- triclinic KHSe3 (space group P-1): r2SCAN+SOC spin-orbit-induced spin splitting in the valence band 0.00 meV, valence-band spin-splitting coefficient α 0.00 eV Å, SOC-induced conduction-band spin splitting 0.00 meV, spin-splitting parameter α of the conduction band 0.00 eV Å
- CsK3Cd2Sn2 (space group Pm): r2SCAN+SOC spin-orbit-induced spin splitting in the valence band 0.00 meV, SOC-induced conduction-band spin splitting 15 meV
- hexagonal Na3La9O3(BO3)8 (space group P-62m): r2SCAN+SOC spin-orbit-induced spin splitting in the valence band 0.00 meV, SOC-induced conduction-band spin splitting 0.00 meV
- tetragonal CsBaMg2F7 (space group P4/mmm): r2SCAN+SOC spin-orbit-induced spin splitting in the valence band 0.00 meV, valence-band spin-splitting coefficient α 0.00 eV Å, SOC-induced conduction-band spin splitting 0.00 meV, spin-splitting parameter α of the conduction band 0.00 eV Å
- hexagonal KBe4SbO7 (space group P6_3mc): r2SCAN+SOC spin-orbit-induced spin splitting in the valence band 0.00 meV, SOC-induced conduction-band spin splitting 0.00 meV
- RbBi3S5 (space group Pnma): r2SCAN+SOC spin-orbit-induced spin splitting in the valence band 0.00 meV, valence-band spin-splitting coefficient α 0.00 eV Å, SOC-induced conduction-band spin splitting 0.00 meV, spin-splitting parameter α of the conduction band 0.00 eV Å
- MgCdS2 (space group P1): r2SCAN+SOC spin-orbit-induced spin splitting in the valence band 10 meV, valence-band spin-splitting coefficient α 0.09 eV Å, SOC-induced conduction-band spin splitting 0.00 meV
- monoclinic NaAlUO5 (space group C2/c): r2SCAN+SOC spin-orbit-induced spin splitting in the valence band 0.00 meV, valence-band spin-splitting coefficient α 0.00 eV Å, SOC-induced conduction-band spin splitting 0.00 meV, spin-splitting parameter α of the conduction band 0.00 eV Å
- K5CuPoO2 (space group P4/mmm): r2SCAN+SOC spin-orbit-induced spin splitting in the valence band 0.00 meV, valence-band spin-splitting coefficient α 0.00 eV Å, SOC-induced conduction-band spin splitting 0.00 meV, spin-splitting parameter α of the conduction band 0.00 eV Å
- rhombohedral Rb2CaHf3O8 (space group R3m): r2SCAN+SOC spin-orbit-induced spin splitting in the valence band 2 meV, SOC-induced conduction-band spin splitting 0.00 meV
- orthorhombic SrRh2O4 (space group Pmmn): r2SCAN+SOC spin-orbit-induced spin splitting in the valence band 0.00 meV, valence-band spin-splitting coefficient α 0.00 eV Å, SOC-induced conduction-band spin splitting 0.00 meV, spin-splitting parameter α of the conduction band 0.00 eV Å
- C10H11NO4 (space group P-1): r2SCAN+SOC spin-orbit-induced spin splitting in the valence band 0.00 meV, valence-band spin-splitting coefficient α 0.00 eV Å, SOC-induced conduction-band spin splitting 0.00 meV, spin-splitting parameter α of the conduction band 0.00 eV Å
- monoclinic Rb2TeSe4 (space group C2/m): r2SCAN+SOC spin-orbit-induced spin splitting in the valence band 0.00 meV, valence-band spin-splitting coefficient α 0.00 eV Å, SOC-induced conduction-band spin splitting 0.00 meV, spin-splitting parameter α of the conduction band 0.00 eV Å
- orthorhombic ordered Na0.75Li0.25H (space group Cmmm): r2SCAN+SOC spin-orbit-induced spin splitting in the valence band 0.00 meV, valence-band spin-splitting coefficient α 0.00 eV Å, SOC-induced conduction-band spin splitting 0.00 meV, spin-splitting parameter α of the conduction band 0.00 eV Å
- monoclinic C14H10F2N2O2 (space group P2_1/c): r2SCAN+SOC spin-orbit-induced spin splitting in the valence band 0.00 meV, valence-band spin-splitting coefficient α 0.00 eV Å, SOC-induced conduction-band spin splitting 0.00 meV, spin-splitting parameter α of the conduction band 0.00 eV Å
- alpha-La2S3: r2SCAN+SOC spin-orbit-induced spin splitting in the valence band 0.00 meV, valence-band spin-splitting coefficient α 0.00 eV Å, SOC-induced conduction-band spin splitting 0.00 meV, spin-splitting parameter α of the conduction band 0.00 eV Å
- CsRb2Ba2Br7 (space group Imm2): r2SCAN+SOC spin-orbit-induced spin splitting in the valence band 2 meV, SOC-induced conduction-band spin splitting 0.00 meV
- tetragonal PbZr3O8 (space group I-42m): r2SCAN+SOC spin-orbit-induced spin splitting in the valence band 0.00 meV, SOC-induced conduction-band spin splitting 0.00 meV
- Ce4AuN4Br3 (space group Amm2): r2SCAN+SOC spin-orbit-induced spin splitting in the valence band 7 meV, valence-band spin-splitting coefficient α 0.14 eV Å, SOC-induced conduction-band spin splitting 14 meV
- CrVO4-type InPO4: r2SCAN+SOC spin-orbit-induced spin splitting in the valence band 0.00 meV, valence-band spin-splitting coefficient α 0.00 eV Å, SOC-induced conduction-band spin splitting 0.00 meV, spin-splitting parameter α of the conduction band 0.00 eV Å
- triclinic C9H13Ga (space group P-1): r2SCAN+SOC spin-orbit-induced spin splitting in the valence band 0.00 meV, valence-band spin-splitting coefficient α 0.00 eV Å, SOC-induced conduction-band spin splitting 0.00 meV, spin-splitting parameter α of the conduction band 0.00 eV Å
- monoclinic CaPb2(BO3)2 (space group C2/m): r2SCAN+SOC spin-orbit-induced spin splitting in the valence band 0.00 meV, valence-band spin-splitting coefficient α 0.00 eV Å, SOC-induced conduction-band spin splitting 0.00 meV, spin-splitting parameter α of the conduction band 0.00 eV Å
- monoclinic Ba2CuF7 (space group C2/c): r2SCAN+SOC spin-orbit-induced spin splitting in the valence band 0.00 meV, valence-band spin-splitting coefficient α 0.00 eV Å, SOC-induced conduction-band spin splitting 0.00 meV, spin-splitting parameter α of the conduction band 0.00 eV Å
- Na2CaMg(PO4)2 (space group P21/c): r2SCAN+SOC spin-orbit-induced spin splitting in the valence band 0.00 meV, valence-band spin-splitting coefficient α 0.00 eV Å, SOC-induced conduction-band spin splitting 0.00 meV, spin-splitting parameter α of the conduction band 0.00 eV Å